[DFT-PBEsol] La₂IrRhB₂N₂(001) (space group P4̄m2), 7.5 Å film: surface energy = 1.05 J/m²